Calculated properties

PBE predicts that PtP2 [C2/c] has a mean distance from the Pt site to its 4 nearest neighbours of 2.345 Å.

PBEsol gives Pt2SiGe3 [Cm] a mean distance from the Pt site to its 4 nearest neighbours of 2.421 Å.